First-principles data

[HSE06] ScIrRhGa (F-43m): calculated Eg = 0.00 eV